fluorite-type AuIn2, neutral H interstitial, 24-atom cell / DFT-PBEsol / largest displacement of a host atom 0.235 Å
Cu2Al3 [P-3m1], neutral C interstitial, 30-atom cell / DFT-PBE / largest displacement of a host atom 0.390 Å
GeSi7 [P3m1], neutral Xe interstitial, 32-atom cell / DFT-r2SCAN / largest displacement of a host atom 1.591 Å
Cs2SnBrClI4 [I4mm], neutral native Sn interstitial, 36-atom cell / DFT-r2SCAN / largest displacement of a host atom 0.369 Å
InGaNAs [R3m], neutral antisite As on the Ga sublattice, 28-atom cell / DFT-PBE / largest displacement of a host atom 0.065 Å
hafnium carbide [P63/mmc], neutral Cu interstitial, 32-atom cell / DFT-PBE / largest displacement of a host atom 0.083 Å
In2GaAlP4 [Pmm2], neutral native Ga interstitial, 32-atom cell / DFT-PBEsol / largest displacement of a host atom 0.112 Å
ditungsten boride [I4/mcm], neutral O interstitial, under -2% of biaxial strain in the (001) plane, 24-atom cell / DFT-PBE / largest displacement of a host atom 0.142 Å
KAuS [Cmcm], neutral native Au interstitial, 24-atom cell / DFT-r2SCAN / largest displacement of a host atom 0.599 Å
γ-sodium ferrite, neutral Li interstitial, 32-atom cell / DFT-PBEsol / largest displacement of a host atom 0.782 Å
Ta6CN2 [P312], neutral native N interstitial, 27-atom cell / DFT (LDA) / largest displacement of a host atom 0.091 Å
MgC4H4O4 [C2], neutral native H interstitial, 26-atom cell / DFT-PBEsol / largest displacement of a host atom 0.541 Å